low-cristobalite SiO2(101) (single-silanol coverage: 4.9 nm⁻²), band of the bend of OH bonded to Hf and Zr (the lower in wavenumber of 2 such; one mode per cell) at the reacting site after the step Hf-O-H* + Zr(NMe2)4 → Hf-O-Zr(NMe2)3* + HNMe2 (earlier: HfCl4 binds at O-H and loses Cl as HCl, then H2O replaces the grafted group's Cl with OH, releasing HCl (three times)), in-plane cell area of 1.6 nm²
functional: r2SCAN+rVV10
remark: such values missed their lab check in r2SCAN+rVV10; the product may have lower forms
harmonic vibrational wavenumber ν̃: 476 1/cm
harmonic frequency ω of the deuterated analog (D for H): 372 1/cm

oxidation of the Si-Si bond in the silicon cluster model SiH2(SiH3)-SiH3 by H2O2 in aqueous solution, 1 further explicit water, etchant at 1 mol/L, multistep oxidation
functional: ωB97M-V/SMD//B3LYP-D4
remark: this method missed its lab check
ΔG‡ at 25 °C (maximum rise in G from the reactants or any prior minimum): 137.1 kJ mol⁻¹
log₁₀(k_TST/s⁻¹) per bond (25 °C, [etchant] = 1 M): -11.2
base-10 logarithm of the second-order rate constant per bond in L/(mol·s) from the Eyring equation at 25 °C and infinite dilution: -11.2

amorphous indium gallium zinc oxide with an atomic ratio of In:Ga:Zn = 3:1:1, Ga atom (neighbours O at 1.80, 1.84, 1.87 and 1.92 Å; nearest metal Zn at 2.91 Å; 5.99 Å from the defect) at an O vacancy holding one H (charge 0; as H on metal; the missing O was bonded to 2 In and 2 Zn; nearest metals Zn at 1.8 Å, In at 2.1 Å, Zn at 2.5 Å, In at 2.5 Å and Zn at 3.7 Å)
functional: r²SCAN
remark: not checked against measurements; a learned potential made the glass; it may ionize in a larger cell; this method's Ga and In couplings were 30 to 70% too small in two measured radicals; the isotropic part lacks core polarization; this form is never the stable one in HSE06
isotropic component of the ⁶⁹Ga hyperfine coupling tensor: 151 MHz
⁶⁹Ga hyperfine tensor eigenvalue closest to zero: 146 MHz
gallium-69 principal hyperfine parameter A of intermediate magnitude: 147 MHz
⁶⁹Ga hyperfine principal value (largest in magnitude): 158 MHz

short-circuited metal-insulator-metal stack (metal: Pt(111), insulator: wurtzite AlN(0001)), 8 cation planes thick, fcc Pt strained to fit the film, abrupt single-domain model, with 1/3 N removed and 1/3 O added for each outermost cation at its top interface, polarized toward the top interface
functional: RPBE on r2SCAN+rVV10 geometries
remark: not checked against measurements; an electrode reconstructed; an electrode reconstructed in the reference capacitor; includes any change in the interface's reconstruction
change in total energy upon N replacement at the stoichiometric interface, relative to N2 and O2 at 0 K, uncorrected: -3.11 eV per N replaced

(10-10) face of β-Si3N4 (4.5 NH2 + 4.5 NH per nm²) after adsorption of 6.0 HF per nm², surface area of 1.32 nm² per cell
functional: r2SCAN+rVV10
mean Bader charge before the modification, lifted surface N bonded to 1 H of the added atoms: -1.57 e
mean Bader charge after the modification, lifted surface N bonded to 1 H of the added atoms: -1.14 e

monoclinic HfO2(-111) bearing 2.3 terminal OH and 2.3 bridging OH per nm² (hydroxylated), reaction O-H* + SiH3Me → O-SiH2Me* + H2 (first ligand exchange), in-plane supercell area of 1.31 nm²
functional: RPBE//r2SCAN+rVV10
remark: not checked against measurements
reactant adsorption energy (negative if bound): 0.22 eV
E_rxn (non-interacting reactants to non-interacting products): -0.45 eV
overall reaction energy at the most favourable site found (isolated reactants → isolated products): -0.30 eV
ΔE_rxn from separated reactants to products still adsorbed on the surface: -0.42 eV
desorption energy E_des of the gaseous product: -0.03 eV

oxygen vacancy with incorporated fluorine near the interface between amorphous La2O3 and the amorphous SiO2 beneath it, d_int = 0.3 Å (in a-SiO2, from interface #1)
functional: HSE
remark: one site in one model; this method missed its lab check
A_iso(29Si) of the atom with the highest spin population, q = 0: -1159.9 MHz

c-Si, In–S complex (InSi–SSi), charge 0, spin 1/2, about C3v symmetry, nucleus: Si with 3 Si at 2.34 to 2.35 Å and 1 S at 2.39 Å, with the most spin, mean of 3 alike
functional: DD-PBE0 on HSE06 geometries
remark: probably depends on the cell's size
Voronoi atomic spin population ρ: 0.110 electrons